Computed values

- ordered ZnS0.6Se0.4 (I-4m2, #119): PET-OMat-S (machine-learned potential) Hill shear modulus 30.65 GPa, E_Hill 79.18 GPa, elastic stiffness c11 112.4 GPa, elastic stiffness c12 27.24 GPa, elastic stiffness c13 50.41 GPa, elastic stiffness c33 88.73 GPa
- PtCoNiSi6 (P3m1, #156): SevenNet-0 (machine-learned potential) Hill shear modulus 17.35 GPa, E_Hill 50.27 GPa, elastic stiffness c11 181.9 GPa, elastic stiffness c12 144.7 GPa, elastic stiffness c13 153.7 GPa, elastic stiffness c33 202.3 GPa
- magnesium germanium nitride (P-6m2, #187): PET-OMat-S (machine-learned potential) Hill shear modulus 65.93 GPa, E_Hill 170.8 GPa, elastic stiffness c11 185.7 GPa, elastic stiffness c12 137.1 GPa, elastic stiffness c13 74.30 GPa, elastic stiffness c33 316.3 GPa
- GaAlSb2 (P-4m2): PBEsol Hill shear modulus 30.09 GPa, E_Hill 75.92 GPa, elastic stiffness c11 98.86 GPa, elastic stiffness c12 21.66 GPa, elastic stiffness c13 39.03 GPa
- rutile manganese difluoride: PBE Hill shear modulus 27.13 GPa, E_Hill 73.63 GPa, highest spin moment of any atom 4.545 μB, νH 0.357, vL (polycrystal) 5.655 km/s [observed: shear modulus = 30.8 GPa (rutile, 298 K, Hill average from single-crystal elastic constants, ultrasonic pulse), ordered moment = 5 μB (rutile, for Mn), Poisson's ratio = 0.346 (rutile, 298 K, Hill average from single-crystal elastic constants, ultrasonic pulse), longitudinal speed of sound = 5.779 km/s (rutile, 300 K, Hill average of single-crystal constants, pulse ultrasonic)]
- Pt4GeHf (P-6m2): PET-MAD-S 1.6 (machine-learned potential) Hill shear modulus 29.71 GPa, E_Hill 84.46 GPa, elastic stiffness c11 247.4 GPa, elastic stiffness c12 199.5 GPa, elastic stiffness c13 114.0 GPa, elastic stiffness c33 272.6 GPa
- CaMg2Sb2 (P-3m1, #164), with the lattice vectors of CaMg2Bi2: PBEsol Hill shear modulus 24.19 GPa, E_Hill 58.50 GPa, elastic stiffness c11 69.69 GPa, elastic stiffness c12 21.28 GPa, elastic stiffness c13 15.81 GPa
- ordered Hg0.25Cd0.75S0.75Se0.25 (P3m1, #156): PET-OMat-S (machine-learned potential) Hill shear modulus 16.53 GPa, E_Hill 44.70 GPa, elastic stiffness c11 73.39 GPa, elastic stiffness c12 41.94 GPa, elastic stiffness c13 35.01 GPa, elastic stiffness c33 81.67 GPa